{"compound": "β-Si3N4(0001) with 6.0 NH2 and 6.0 NH per nm²", "system": "N atom (in Cl4H5HfN3Ta; bonded to H, Ta and Hf) of the adsorbed product of the step Hf-N-H* + TaCl5 → Hf-N-TaCl4* + HCl (earlier: HfCl4 binds at N-H and loses Cl as HCl, then NH3 replaces the grafted group's Cl with NH2, releasing HCl (three times)), coverage 0.67 per nm²", "method": "r²SCAN on r²SCAN+rVV10 geometries", "remark": "the product may have lower forms", "N Bader charge (ground state) [e]": -1.41, "Bader charge on N in the core-hole state, including the charge of the hole [e]": -1.28, "number of electrons gained by the adsorbate on core-hole formation from Bader analysis, which overestimates the charge transfer": 0.17}